First-principles data

[PET-OMat-S (machine-learned potential)] ordered Cd0.375Zn0.625S [Pm]: volume = 22.3 Å³ per atom
[DFT-PBE] (100)-oriented PbSeSnTe surface [P4/nmm], 6.6 Å film (remark: doubtful: it includes the strain energy of another functional's geometry): surface energy = 0.34 J/m²
[WC] PdS6Ta2 [C2/m]: density of states within about 0.2 eV of the Fermi level = 0.148 states/eV per atom
[PET-OMat-S (machine-learned potential)] Co2Ge2Nd [I4/mmm] (remark: not the ground state): formation energy = -0.59 eV per atom
[DFT-PBE] MgCdTiSnO6 [R3]: volume = 12.2 Å³ per atom
[DFT (LDA)] In2AlAs3 [I-4m2], (100) surface, 8.4 Å film (remark: doubtful: it includes the strain energy of another functional's geometry): surface energy = 0.71 J/m²
[SCAN] ordered Cd0.75Zn0.25S0.75Se0.25 [Pm], lithium dopant on a zinc site, 1 in 4 (remark: doubtful: it includes the strain energy of another functional's geometry): substitution energy = 0.41 eV
[DFT (LDA)] ordered GaSe0.5S0.5 [P-6m2], arsenic dopant on a selenium site, 1 in 8: computed gap between filled and empty levels = 0.000 eV
[DFT-PBEsol] CoMoSi [F-43m], ruthenium dopant on a cobalt site, 25% Ru (remark: doubtful): density of states within about 0.4 eV of the Fermi level = 0.807 states/eV per atom
[DFT-PBE] TiSiC2 [P3m1], (11-20) surface, 9.7 Å film: ionization energy = 4.22 eV
[DFT-HSE06] (0001)-oriented InO3Sc surface [R-3], 18.9 Å film: ionization energy = 7.14 eV
[PBEsol+D3] AlBBe, (110) thin film, about 9 Å thick: density of states within about 0.2 eV of the Fermi level = 0.109 states/eV per atom